Within PBE0-D3(BJ)/SMD//B3LYP-D4, OH⁻ attack on a GaCl2(H2O)-NH2 cluster representing GaN with Ga–N bond rupture in aqueous medium (3 extra explicit H2O, [etchant] = 1 M, hydrolysis pathway) (remark: this method missed its lab check; the metal has fewer neighbors than in many solids, so may react far more easily than its film; the metal may hold too few waters; ωB97M-V's barriers on metals are below measured ones) is found to have a Gibbs energy barrier at 25 °C (largest rise from the reactants or any minimum reached first) of 25.3 kJ/mol and a log10 of the Eyring rate per bond in s⁻¹ (25 °C, 1 mol/L of etchant) of 8.4.
the aqueous cleavage of the In-O bond of In(OH)2(H2O)-OSn(OH)3 (a cluster model of an oxide of In, Ga, Zn or Sn, such as IGZO or ITO) by HF2⁻ (3 further explicit waters, etchant at 1 mol/L, a path on which the metal first binds the new group) was studied in PBE0-D3(BJ)/SMD//B3LYP-D4 (remark: this method missed its lab check; rough, as its top isn't a saddle; the metal has fewer neighbors than in many solids, so may react far more easily than its film; the metal may hold too few waters; ωB97M-V's barriers on metals are below measured ones; forms with a further bridge, which can be much lower, were left out), where its Gibbs energy barrier at 25 °C (largest rise from the reactants or any minimum reached first) equals 28.5 kJ/mol and its log10 of the Eyring rate per bond in s⁻¹ (25 °C, 1 mol/L of etchant) equals 7.8.
Within ωB97M-V/C-PCM//B3LYP-D4, HF-induced splitting of In(OH)F(H2O)-OIn(OH)2(H2O) (In2O3 model cluster) at its In–O bond with H3O⁺ as co-reactant under aqueous conditions (1 M preassembled etchant plus 3 more explicit water molecules, initial binding of the incoming ligand at the metal, not the lowest channel identified) (remark: this method missed its lab check; the metal has fewer neighbors than in many solids, so may react far more easily than its film; the metal may hold too few waters; ωB97M-V's barriers on metals are below measured ones; forms with a further bridge, which can be much lower, were left out) is found to have a Gibbs energy barrier at 25 °C (largest rise from the reactants or any minimum reached first) of 43.8 kJ/mol.
Within LC-ωPBE-D3(BJ)/SMD//B3LYP-D4, Zr-O bond breaking by H3PO4(aq) in ZrO2 modeled as a Zr(OH)3-OZr(OH)3 cluster (3 extra explicit H2O, [etchant] = 1 M, incoming ligand coordinates to the metal first) (remark: this method missed its lab check; the metal has fewer neighbors than in many solids, so may react far more easily than its film; the metal may hold too few waters; ωB97M-V's barriers on metals are below measured ones; forms with a further bridge, which can be much lower, were left out) is found to have a Gibbs energy barrier at 25 °C (largest rise from the reactants or any minimum reached first) of 68.6 kJ/mol and a log10 of the Eyring rate per bond in s⁻¹ (25 °C, 1 mol/L of etchant) of 0.8.
the aqueous oxidation of the Si-Si bond of SiH2(OH)-SiH2PH2 (a cluster model of phosphorus-doped silicon) by H2O2 (with 3 extra water molecules treated explicitly, 1 mol L⁻¹ etchant, oxidation via a multistep mechanism) was studied in ωB97M-V/C-PCM//B3LYP-D4 (remark: this method missed its lab check), where its Gibbs energy barrier at 25 °C (largest rise from the reactants or any minimum reached first) equals 89.0 kJ/mol and its log10 of the Eyring rate per bond in s⁻¹ (25 °C, 1 mol/L of etchant) equals -2.8.
Within ωB97M-V/C-PCM//B3LYP-D4, Si–Si bond scission by aqueous HF2⁻ in Si(GeH3)2(OH)-SiH3 (SiGe cluster model) (plus 3 explicit H2O, etchant conc. 1 M, proceeding associatively on a path other than the lowest found) (remark: this method missed its lab check) is found to have a Gibbs energy barrier at 25 °C (largest rise from the reactants or any minimum reached first) of 77.8 kJ/mol.
aqueous-phase rupture of the Sn–O linkage in Sn(OH)3-OSn(OH)3, a cluster mimicking SnO2, by a pair of HF molecules (1 M preassembled etchant plus 3 more explicit water molecules, initial binding of the incoming ligand at the metal, not the lowest channel identified) was studied in ωB97M-V/C-PCM//B3LYP-D4 (remark: this method missed its lab check; the metal has fewer neighbors than in many solids, so may react far more easily than its film; the metal may hold too few waters; ωB97M-V's barriers on metals are below measured ones; forms with a further bridge, which can be much lower, were left out), where its Gibbs energy barrier at 25 °C (largest rise from the reactants or any minimum reached first) equals 76.6 kJ/mol.
Si-H cleavage by H2O(l) in Si(SiH3)2F-H (cluster model for Si) (in neat water with 3 additional explicit waters, associative route) was studied in DLPNO-CCSD(T)/CBS//B3LYP-D4 plus ωB97M-V/SMD solvation (remark: this method missed its lab check), where its Gibbs energy barrier at 25 °C (largest rise from the reactants or any minimum reached first) equals 89.3 kJ/mol and its log10 of the Eyring rate per bond in s⁻¹ (25 °C, in pure water) equals -2.9.